We ran MACE-MPA-0 (machine-learned potential) on the (001) facet of monoclinic lanthanum orthotantalate (thickness t = 3.8 Å) and found that its surface energy is 0.75 J m-2.
We ran MS-B86bl on an As-for-In substitution (AsIn) in Cu3Au-type InPt3 (12.5% As doping) and found that its DOS within ~0.4 eV of E_F is 0.603 states/eV per atom.
We ran DFT-PBEsol on the (100) facet of Au2GdSi2 in I4/mmm (thickness t = 6.3 Å) and found that its average nearest-neighbor distance is 2.572 Å, its separation of the film's two opposite outermost atomic planes is 4.603 Å and its shortest nearest-neighbor distance is 2.364 Å.
When the (101) surface of La9Ga4 in I4/m (4.7 Å film) is calculated with hybrid DFT (HSE06) (remark: doubtful: it includes the strain energy of another functional's geometry), the surface energy is 0.88 J m-2.
When a Ge-for-As substitution (GeAs) in silver tetrathioarsenate (Ag3AsS4) in Pmn21 (1 of 4 replaced) is calculated with DFT (r2SCAN), the theoretical maximum bandgap in the neighbourhood of the Fermi energy is 0.856 eV and the theoretical gap between the highest occupied and lowest unoccupied levels is 0.000 eV.
When D019 Co3W is calculated with hybrid DFT (HSE06), the DOS within ~0.4 eV of E_F is 0.354 states/eV per atom, the electron spin polarization in an energy window around E_F is 12.43 % and the highest spin magnetic moment among all atomic sites is 1.190 μ_B.
We ran DFT (r2SCAN) on a neutral Cu interstitial in YSO in Cmce (36-atom cell, from the pure elements) and found that its defect formation energy is 3.44 eV.
We ran HSE03 on the (100) facet of CuRuCaSi2 in I-4m2 (thickness t = 9.9 Å) and found that its theoretical band gap is 0.00 eV.
We ran DFT-PBEsol on the (100) facet of BeCa2N2 in I4/mmm (thickness t = 7.0 Å) and found that its WF is 2.52 eV.
When the (001) facet of NbTaGe in Pnma (thickness t = 12.7 Å) is calculated with DFT (r2SCAN), the surface energy is 2.33 J m-2.
We ran r2SCAN0 on CdLi2SiTe2Se2 in C2 and found that its volume per atom is 26.7 Å^3/atom.
We ran DFT (r2SCAN) on TiHf4C5 in I4/m and found that its a is 7.249 Å, its lattice constant c is 4.592 Å, its density ρ is 11.31 g/cm³, its average nearest-neighbor distance is 2.270 Å and its shortest nearest-neighbor distance is 2.256 Å.
When the (10-10) facet of Pt2Nb3Ta3 in R32 (thickness t = 10.5 Å) is calculated with HSE03, the theoretical band gap is 0.00 eV.
We ran SCAN on the (110) facet of zircon-type scandium orthoarsenate (thickness t = 4.8 Å) and found that its ionisation energy is 8.24 eV.
We ran PET-OMat-S+D3(BJ) (machine-learned potential) on a P-for-S substitution (PS) (next to 4 Ag and 2 Y) in AgYCaS3 in C2/m (1 of 18 replaced) and found that its substitution energy is 1.61 eV.
When Pt4Ni3PdAu4Ga4 in I4mm is calculated with DFT-PBEsol, the longitudinal sound speed in the polycrystalline material is 4.184 km s⁻¹, the polycrystalline transverse sound velocity is 1.886 km s⁻¹ and the Debye temperature from elastic wave velocities is 261.2 K.